compound & space group & case & functional & remark & formation energy [eV] \\
\hline
intermetallic RhPt$_2$Zn$_4$ & I4/mmm & neutral $\mathrm{N_{i}}$, 28-atom cell, from the pure elements & PET-OMat-S (machine-learned potential) & doubtful: it relaxed to a cell whose proportions differ from the given one's by over 8% & 2.30 \\
Y3Zr2N4 & P-3m1 & neutral N vacancy (site 2 of 2), 36-atom cell, from the pure elements & r²SCAN & - & 4.17 \\
Cd$_6$HgS$_5$Se$_2$ & R3m & neutral $\mathrm{V_{S}}$ (site 3 of 5), 42-atom cell, from the pure elements & PET-MAD-S 1.6+D3(BJ) (machine-learned potential) & - & 3.17 \\
vanadium chromium aluminum boride VCr$_2$AlB$_4$ & Pmmm & neutral $\mathrm{N_{i}}$, 32-atom cell, from the pure elements & HSE & doubtful: it includes the strain energy of another functional's geometry & 0.34 \\
hafnium tantalum selenide Hf$_2$TaSe$_6$ & - & neutral $\mathrm{V_{Se}}$ in a sheet, 36-atom cell, from the pure elements & GGA-PBEsol & - & 2.54 \\
Al5NAs4 & Cm & neutral F interstitial, 30-atom cell, from the pure elements & r²SCAN & - & -3.95 \\
Br$_2$H$_{12}$Sr$_7$ & P-6 & neutral $\mathrm{V_{Br}}$ (15-fold site), 63-atom cell, from the pure elements & r²SCAN & doubtful: a label or description may not fit the structure that was computed & 4.35 \\
indium gallium aluminum nitride In$_3$GaAl$_4$N$_8$ & P3m1 & neutral $\mathrm{V_{N}}$ (site 4 of 8), 48-atom cell, from the pure elements & GGA-PBEsol & - & 0.86 \\
Cd3Hg2Se2Te3 & Cm & neutral Cd vacancy (next to 1 Se and 3 Te), 30-atom cell, from the pure elements & HSE & doubtful: it includes the strain energy of another functional's geometry & 3.49 \\
palladium gallium arsenide Pd$_7$GaAs$_2$ & I4/mmm & neutral $\mathrm{Pd_{i}}$, 30-atom cell, from the pure elements & r²SCAN & doubtful: a reported test of magnetic order or of stability may not show what is said of it & 0.27 \\
zirconium titanium platinum silicide ZrTi$_3$Pt$_4$Si$_4$ & Pm & neutral $\mathrm{Zr_{Pt}}$ (site 2 of 4), 24-atom cell, from the pure elements & PET-OMat-S (machine-learned potential) & - & 2.25 \\
MnVP2O8F2 & P-1 & neutral F vacancy, 28-atom cell, from the pure elements & GGA-PBEsol & - & 3.23 \\
As$_5$Ga$_2$In$_6$P$_3$ & P1 & neutral $\mathrm{V_{P}}$ (next to 2 Ga and 2 In), 32-atom cell, from the pure elements & BEEF-vdW & doubtful: it includes the strain energy of another functional's geometry & 2.11 \\
intermetallic Y$_5$Ni$_2$Sn & Fmmm & neutral $\mathrm{Sn_{Ni}}$, 32-atom cell, from the pure elements & LDA & doubtful: it includes the strain energy of another functional's geometry & -1.54 \\
intermetallic Ta$_3$W$_{13}$ & Amm2 & neutral $\mathrm{V_{Ta}}$ (next to 1 Ta and 7 W), 32-atom cell, Ta-rich & r2SCAN+SOC & doubtful: it includes the strain energy of another functional's geometry & 4.81 \\
CGeTi$_2$ & R-3m & neutral $\mathrm{C_{i}}$, 28-atom cell, from the pure elements & HSE & doubtful: it includes the strain energy of another functional's geometry & 1.53 \\
LaRhPtAl2 & P4/nmm & neutral Pt vacancy, 30-atom cell, from the pure elements & r²SCAN & - & 3.56 \\
H$_2$SSeY$_2$ & P-3m1 & neutral $\mathrm{V_{H}}$, 54-atom cell, from the pure elements & SCAN+rVV10 & doubtful: it includes the strain energy of another functional's geometry & 1.09 \\
intermetallic Sr$_3$Pt$_7$Au$_2$ & C2/m & neutral $\mathrm{V_{Pt}}$ (6-fold site), 36-atom cell, from the pure elements & GGA-PBEsol & doubtful: it relaxed to a cell whose proportions differ from the given one's by over 8% & 2.02 \\
intermetallic MgAu$_8$Al$_2$ & P-1 & neutral $\mathrm{V_{Au}}$ (13-fold site), 33-atom cell, from the pure elements & BEEF-vdW & doubtful: it includes the strain energy of another functional's geometry & 0.29 \\
strontium copper nickel phosphide Sr$_2$CuNi$_3$P$_4$ & P-4m2 & neutral $\mathrm{Ni_{P}}$ (site 2 of 3), 30-atom cell, from the pure elements & HSE & doubtful: it includes the strain energy of another functional's geometry & 1.08 \\
CaAg4P2 & Cmmm & neutral Ca interstitial, 35-atom cell, from the pure elements & HSE & doubtful: it includes the strain energy of another functional's geometry & 3.37 \\
GeO$_8$Si$_2$Sn & P-4 & neutral $\mathrm{V_{Si}}$, 48-atom cell, from the pure elements & HSE & doubtful: it includes the strain energy of another functional's geometry & 16.19 \\
cadmium mercury zinc sulfide Cd$_4$HgZnS$_6$ & P3m1 & neutral $\mathrm{V_{S}}$ (site 1 of 6), 36-atom cell, from the pure elements & r2SCAN+D3(BJ)-ATM & - & 3.21 \\